DFT results

We ran PBEsol on neutral Bi(Pd) in Bi2Pd in Pa-3 (24-atom supercell) and found that its N(E) within ~0.4 eV of EF is 0.480 states/eV per atom.
When LaLu3Al4O12 in Im-3m is calculated with PBEsol, the ΔEf is -3.22 eV/atom.
When neutral Ti(Li) in LiTi3O6 in R3 (40-atom supercell) is calculated with mBEEF, the N(E) within ~0.4 eV of EF is 0.406 states/eV per atom, the near-EF spin polarization is 51.54 %, the net spin magnetic moment per cell is 6.969 Bohr magnetons and the maximum site-projected spin moment is 0.917 Bohr magnetons.
We ran r²SCAN on the (1 1 0) surface plane of Mg2HfO4 in C2/m (12.6 Å thick) and found that its surface formation energy is 1.57 J m⁻².
We ran PET-OMat-S (machine-learned potential) on a neutral As-on-Cu antisite in CaCuAs in I41md (30-atom cell, from the pure elements) and found that its defect formation enthalpy ΔHf is 0.56 eV.
We ran PBEsol on In(Al) in NiAl2O4 in I4_1/amd (on 1 of 8 sublattice sites) and found that its substitutional energy is 4.38 eV.
We ran optB88-vdW on neutral O(i) in Bi4V2O11 in P-1 (34-atom supercell) and found that its calculated widest band gap in the vicinity of the Fermi level is 2.124 eV and its calculated E_gap (HOMO-LUMO) is 2.124 eV.
We ran r²SCAN on a neutral V-on-Ti antisite (12-fold site) in TiVCSi in Pmm2 (32-atom cell) and found that its N(E) within ~0.4 eV of EF is 0.581 states/eV per atom.
When the (1 0 1) surface plane of Hf2Nb2Zn in I4/mmm (9.8 Å thick) is calculated with MS-B86bl, the electron work function is 3.26 eV.
We ran HSE12s on the (1 0 0) surface plane of orthorhombic LuFeO3 in Pnma (5.5 Å thick) and found that its calculated band gap is 3.45 eV. When bulk LuFeO3 (orthorhombic perovskite, Pnma) is measured, the optical gap is 2.06 eV (powder, direct-transition Tauc fit, UV-vis absorbance).
When neutral V(Te) in HfTeSe4 in C2/m (36-atom host supercell, chemical potentials taken from the elemental phases) is calculated with PBEsol (remark: doubtful: it includes the strain energy of another functional's geometry), the defect formation enthalpy ΔHf is 1.44 eV.
We ran optB88-vdW on Ta(Y) in Ca4Y3ScTe8 in R-3m (on 1 of 6 sublattice sites) and found that its N(E) within ~0.4 eV of EF is 0.415 states/eV per atom.
When Ba4Sr3MgSi4 in Pm is calculated with LAK (remark: doubtful: it includes the strain energy of another functional's geometry), the mixing energy relative to BaSrSi and BaMgSi in the Pnma structure is 21.98 meV atom⁻¹.
When Pb(Ga) in Ga4As3Sb in I-42m (on 1 of 20 sublattice sites) is calculated with WC (remark: doubtful: it includes the strain energy of another functional's geometry), the substitutional energy is 1.49 eV.
When Ti3Fe2Pd in P4/mmm is calculated with PBEsol (remark: without LO-TO splitting), the maximum zone-center phonon frequency (no LO-TO splitting) is 333 cm⁻¹.
When Ta(Ti) in a sheet of TiS2 (25% Ta doping) is calculated with MS2, the N(E) within ~0.4 eV of EF is 0.381 states/eV per atom.
We ran r²SCAN on the (1 1 0) surface plane of Ni8Cu in I4/mmm (5.2 Å thick) and found that its surface formation energy is 2.57 J m⁻².
When Rh4PtAl5 in P4/mmm is calculated with HISS, the calculated band gap is 0.00 eV.
We ran PBEsol on AuInBi in R-3m and found that its a-axis length is 4.562 angstrom, its lattice constant c is 25.63 angstrom, its calculated density is 11.23 g/cm³, its mean nearest-neighbour distance is 2.821 angstrom and its shortest interatomic distance d_min is 2.761 angstrom.
We ran PBEsol on the (1 1 0) surface plane of AuAg6Zn2 in C2/m (11.4 Å thick) and found that its N(E) within ~0.2 eV of EF is 0.233 states/eV per atom.
When Fe2Pt5Ge in Pbam is calculated with HSE06, the N(E) within ~0.4 eV of EF is 0.212 states/eV per atom and the maximum site-projected spin moment is 3.593 Bohr magnetons.
We ran HSE06 on the (0 1 0) surface plane of Cs2GeSeTe in P2_1/m (6.6 Å thick) and found that its ionization potential (IP) is 3.95 eV.
When Cl(O) (next to 6 Cd) in Cd4HgO5 in C2/m (on 1 of 15 sublattice sites) is calculated with PBEsol, the N(E) within ~0.4 eV of EF is 0.045 states/eV per atom.
When Ga(Ge) in Ti2GeN in R-3m (on 1 of 7 sublattice sites) is calculated with r2SCAN+SOC, the N(E) within ~0.4 eV of EF is 0.619 states/eV per atom.